First-principles data

[r2SCAN+rVV10] clean ruthenium (0001) surface, reaction [C5H9O2]* + HfCp(NMe2)3 → NMe2* + [C5H9O2]Hf(C5H5)(NMe2)2* (HfCp(NMe2)3 = (cyclopentadienyl)tris(dimethylamido)hafnium) at a full inhibitor layer of pivalic acid (bound by tBuCOOH → C5H9O2* + ½ H2; 3.8 per nm²), less one molecule per cell,, supercell area of 1.57 nm² (remark: not checked against measurements; from a constrained structure, not a true saddle): saddle-point energy relative to the isolated reactants = 1.61 eV, activation barrier from the adsorbed state = 2.36 eV
[optB88-vdW//r2SCAN+rVV10] amorphous SiO2 with 4.1 OH per nm², reaction O-H* + Ru(chd)(CO)3 → O-Ru(CO)3(chd·H)* (Ru(chd)(CO)3 = tricarbonyl(1,3-cyclohexadiene)ruthenium) at a full inhibitor layer of (dimethylamino)trimethylsilane (bound by SiMe3(NMe2) + H* → SiC3H9* + C2H7N; 2.8 per nm²), 1.45 nm² cell (remark: not checked against measurements; from a constrained structure, not a true saddle; one patch of a glass that a learned potential made; the slab has a lower form): saddle-point energy relative to the isolated reactants = 4.01 eV, activation barrier from the adsorbed state = 4.76 eV, transition-state destabilization by the inhibitor (positive if raised), inhibited minus uninhibited surface at their respective best sites = 4.35 eV
[rev-vdW-DF2//r2SCAN+rVV10] bare W(110), reaction [C2H3O2]* + Hf(MeCp)2Me(OMe) → Me* + [C2H3O2]Hf(MeCp)2(OMe)* (Hf(MeCp)2Me(OMe) = methoxo(methyl)bis(methylcyclopentadienyl)hafnium) at a full inhibitor layer of acetic acid (bound by AcOH → C2H3O2* + ½ H2; 7.4 per nm²), 1.48 nm² cell (remark: not checked against measurements; from a constrained structure, not a true saddle): saddle-point energy relative to the isolated reactants = 6.72 eV
[optB88-vdW//r2SCAN+rVV10] amorphous Si3N4 with 4.3 NH2 and 4.3 NH per nm², reaction [CH3O3S]* + Ru(EtCp)2 → EtCp* + [CH3O3S]Ru(EtCp) (Ru(EtCp)2 = bis(ethylcyclopentadienyl)ruthenium) at a full inhibitor layer of methanesulfonic acid (bound by MeSO3H + NH2* → CH3SO3* + NH3; 3.4 per nm²), less one molecule per cell,, 1.16 nm² cell (remark: not checked against measurements; from a constrained structure, not a true saddle; its edge-sharing tetrahedra may be unusually reactive; one patch of a glass that a learned potential made; the slab has a lower form): saddle-point energy relative to the isolated reactants = 4.13 eV, activation barrier from the adsorbed state = 5.25 eV
[optB88-vdW//r2SCAN+rVV10] bare C54-TiSi2(001), reaction [C4H9S]* + Ru(tmm)(CO)3 → [C4H9S]Ru(tmm)(CO)2* + CO (Ru(tmm)(CO)3 = tricarbonyl(trimethylenemethane)ruthenium) at a full inhibitor layer of butanethiol (bound by BuSH → C4H9S* + H*; 5.1 per nm²), less one molecule per cell,, 1.57 nm² cell (remark: not checked against measurements; a higher saddle may lie on the way; an unconfirmed saddle; the slab has a lower form): saddle-point energy relative to the isolated reactants = 1.09 eV, activation barrier from the adsorbed state = 1.69 eV
[rev-vdW-DF2//r2SCAN+rVV10] amorphous Al2O3 with 7.2 OH per nm², reaction O-H* + MoO2Cl2 → O-MoO2Cl* + HCl at a full inhibitor layer of hexafluoroacetylacetone (enol) (bound by Hhfac + OH* → C5HO2F6* + H2O; 2.7 per nm²), 1.11 nm² cell (remark: not checked against measurements; one patch of a glass that a learned potential made; the slab has a lower form): saddle-point energy relative to the isolated reactants = 1.19 eV, activation barrier from the adsorbed state = 1.55 eV, reaction energy with the products still adsorbed, referenced to the separated reactants = 0.50 eV, reaction energy to the fully separated products, referenced to the separated reactants = 0.62 eV
[optB88-vdW//r2SCAN+rVV10] a-HfO2 with a surface OH coverage of 6.7 per nm², reaction [C5H7O2]* + HfCp(NMe2)3 → NMe2* + [C5H7O2]Hf(C5H5)(NMe2)2* (HfCp(NMe2)3 = (cyclopentadienyl)tris(dimethylamido)hafnium) at a full inhibitor layer of acetylacetone (enol) (bound by Hacac + OH* → C5H7O2* + H2O; 3.3 per nm²), supercell area of 1.19 nm² (remark: not checked against measurements; a higher saddle may lie on the way; from a constrained structure, not a true saddle; one patch of a glass that a learned potential made): saddle-point energy relative to the isolated reactants = 1.21 eV, activation barrier from the adsorbed state = 2.20 eV
[RPBE//r2SCAN+rVV10] clean TiN(100), reaction C4H9S* + H2O → BuSH + OH* at a full inhibitor layer of butanethiol (bound by BuSH → C4H9S* + ½ H2; 5.6 per nm²), supercell area of 1.78 nm² (remark: r2SCAN+rVV10 missed its lab check on layers' densities and losses): saddle-point energy relative to the isolated reactants = 0.38 eV, reaction energy with the products still adsorbed, referenced to the separated reactants = 0.19 eV, reaction energy to the fully separated products, referenced to the separated reactants = -1.48 eV, ΔE, separated reactants → separated products, annealed surface = -1.67 eV, gaseous product desorption energy = -1.67 eV
[r2SCAN+rVV10] clean molybdenum (110) surface, reaction [C2H5O]* + Ru(tmm)(CO)3 → [C2H5O]Ru(tmm)(CO)2* + CO (Ru(tmm)(CO)3 = tricarbonyl(trimethylenemethane)ruthenium) at a full inhibitor layer of ethanol (bound by EtOH → C2H5O* + ½ H2; 5.9 per nm²), supercell area of 1.54 nm² (remark: not checked against measurements; from a constrained structure, not a true saddle): saddle-point energy relative to the isolated reactants = 2.49 eV, activation barrier from the adsorbed state = 2.98 eV
[rev-vdW-DF2//r2SCAN+rVV10] a-TiO2 with a surface OH coverage of 4.1 per nm², reaction [C5H6N]* + Ru(tmm)(CO)3 → [C5H6N]Ru(tmm)(CO)2* + CO (Ru(tmm)(CO)3 = tricarbonyl(trimethylenemethane)ruthenium) at a full inhibitor layer of pyridine (bound by pyridine + H* → C5H6N*; 1.4 per nm²), less one molecule per cell,, supercell area of 1.46 nm² (remark: not checked against measurements; an unconfirmed saddle; one patch of a glass that a learned potential made): saddle-point energy relative to the isolated reactants = 1.50 eV, activation barrier from the adsorbed state = 2.06 eV